Calculated properties

At the DFT (r2SCAN) level, the neutral point defect V_Ni (4-fold site) in platinum nickel boride (Pt2Ni3B2) [C2/m] (35-atom supercell) shows a mean density of states in a window of roughly ±0.4 eV centred on EF of 0.544 states/eV per atom.
According to WC, BaSr2TiAl2O9 [P-3m1] (remark: doubtful: the average over energy may be far from the value at the Fermi level itself, and can even change the other way) has a mean density of states in a window of roughly ±0.4 eV centred on EF of 0.619 states/eV per atom.
At the DFT (r2SCAN) level, niobium tungsten rhenium selenide (Nb2WReSe8) [Pmm2] shows a mean density of states in a window of roughly ±0.4 eV centred on EF of 0.372 states/eV per atom, a spin polarization near EF of -23.98 % and a largest on-site spin moment of 0.470 μB.
At the DFT (r2SCAN) level, a vanadium atom occupying a niobium lattice site in niobium silicide (NbSi) [P2_13] (site fraction 1/16) shows a mean density of states in a window of roughly ±0.4 eV centred on EF of 0.461 states/eV per atom.
At the MN15-L level, Mg2Au4CuSn intermetallic [R-3m] shows a mean density of states in a window of roughly ±0.4 eV centred on EF of 0.271 states/eV per atom.
At the r²SCAN+SOC level, the point defect Te_S in palladium sulfide (Pd3S) [Cmcm] (with 12.5% tellurium) shows a mean density of states in a window of roughly ±0.4 eV centred on EF of 0.498 states/eV per atom.
According to WC, CrCuAl2 intermetallic [P4/mmm] has a mean density of states in a window of roughly ±0.4 eV centred on EF of 0.565 states/eV per atom, a spin polarization near EF of 2.81 % and a largest on-site spin moment of 1.744 μB.
At the DFT-PBEsol level, the point defect Ga_Sn in Rh3BSn [I4/mcm] (site fraction 1/6) shows a mean density of states in a window of roughly ±0.4 eV centred on EF of 0.512 states/eV per atom.
At the optB86b-vdW level, the neutral point defect V_Ag in SrPd4Ag intermetallic [F-43m] (24-atom supercell) shows a mean density of states in a window of roughly ±0.4 eV centred on EF of 0.624 states/eV per atom.
According to OFR2, Ta3Mo2 intermetallic [I4/mmm] has a mean density of states in a window of roughly ±0.4 eV centred on EF of 0.895 states/eV per atom.
At the DFT (r2SCAN) level, scandium aluminum nitride (Sc9Al3N2) [P-3m1] shows a mean density of states in a window of roughly ±0.4 eV centred on EF of 0.763 states/eV per atom.
At the hybrid DFT (HSE06) level, the point defect Li_Ag in Ti2Ag intermetallic [I4/mmm] (site fraction 1/9) shows a mean density of states in a window of roughly ±0.4 eV centred on EF of 0.466 states/eV per atom.
According to MS-PBEl, BaIrNiCu intermetallic [R3m] has a mean density of states in a window of roughly ±0.4 eV centred on EF of 0.825 states/eV per atom.
At the OFR2 level, the point defect Sb_Si in SrRh2SiGe [Cmme] (site fraction 1/6) shows a mean density of states in a window of roughly ±0.4 eV centred on EF of 0.548 states/eV per atom.
According to DFT-PBEsol, the neutral point defect V_Zn in TiPtNiZn intermetallic [I-4m2] (32-atom supercell) (remark: doubtful: the average over energy may be far from the value at the Fermi level itself, and can even change the other way) has a mean density of states in a window of roughly ±0.4 eV centred on EF of 0.513 states/eV per atom.
According to r²SCAN+D3(BJ), the point defect Mg_Ru in RuB2 (ruthenium diboride) [Pmmn] (site fraction 1/8) has a mean density of states in a window of roughly ±0.4 eV centred on EF of 0.237 states/eV per atom.
At the DFT-PBEsol level, CaMg2Tl4Al2 [C2/m] shows a mean density of states in a window of roughly ±0.4 eV centred on EF of 0.406 states/eV per atom.
According to r²SCAN+D3(BJ), BaBi4O6Cl2 [I4/mmm] has a mean density of states in a window of roughly ±0.4 eV centred on EF of 0.115 states/eV per atom.
According to DFT (r2SCAN), Ge substituting for Ga in BaZn3Ga4 [P4/mmm] (1 in 16) has a mean density of states in a window of roughly ±0.4 eV centred on EF of 0.335 states/eV per atom.
According to MS-PBEl, Sb substituting for Sn in Zr6AuSn [Pm-3] (1 in 4) has a mean density of states in a window of roughly ±0.4 eV centred on EF of 0.839 states/eV per atom.
According to DFT (LDA), iron tin carbide (Fe3SnC) [Pm-3m] has a mean density of states in a window of roughly ±0.4 eV centred on EF of 1.168 states/eV per atom.
According to DFT-PBEsol, the neutral point defect V_Si in barium gold gallium silicide (BaAu2GaSi) [P4/nmm] (30-atom supercell) has a mean density of states in a window of roughly ±0.4 eV centred on EF of 0.448 states/eV per atom.
At the DFT-PBEsol level, the neutral point defect C_i in Sc8C3O [R-3m] (48-atom supercell) shows a mean density of states in a window of roughly ±0.4 eV centred on EF of 0.668 states/eV per atom.
At the DFT (r2SCAN) level, copper antimonide (Cu5Sb) [C2/m] shows a mean density of states in a window of roughly ±0.4 eV centred on EF of 0.258 states/eV per atom.
According to DFT-PBEsol, the neutral point defect V_Pd (site 4 of 5) in ScPd14Ag intermetallic [P4/mmm] (32-atom supercell) has a mean density of states in a window of roughly ±0.4 eV centred on EF of 1.212 states/eV per atom.
According to DFT (r2SCAN), Cd substituting for Ag in Au2Ag [Fddd] (1 in 8) has a mean density of states in a window of roughly ±0.4 eV centred on EF of 0.279 states/eV per atom.
According to DFT (r2SCAN), Nb2MoW5 intermetallic [Immm] has a mean density of states in a window of roughly ±0.4 eV centred on EF of 0.407 states/eV per atom and an E_mix (ref. NbMo3 and NbW3, both Immm) of 10.61 meV/atom.
At the DFT-PBEsol level, the neutral point defect V_Sr (8-fold site) in strontium titanium oxide (Sr2Ti2O5) [P4/mmm] (36-atom supercell) shows a mean density of states in a window of roughly ±0.4 eV centred on EF of 0.374 states/eV per atom.
According to BEEF-vdW, the point defect Al_Si (11-fold site) in Ni2Si (dinickel silicide) [P-62m] (site fraction 1/9) has a mean density of states in a window of roughly ±0.4 eV centred on EF of 0.470 states/eV per atom.
According to DFT-PBEsol, Sr2RuPt3Ge4 [P-4m2] (remark: doubtful: it relaxed to a cell whose proportions differ from the given one's by over 8%) has a mean density of states in a window of roughly ±0.4 eV centred on EF of 0.428 states/eV per atom.
According to DFT (LDA), Hf2GeAs3 [P-4m2] has a mean density of states in a window of roughly ±0.4 eV centred on EF of 0.312 states/eV per atom.
According to DFT (r2SCAN), CrRu2Sn intermetallic [R-3m] has a mean density of states in a window of roughly ±0.4 eV centred on EF of 0.336 states/eV per atom and a largest on-site spin moment of 2.633 μB.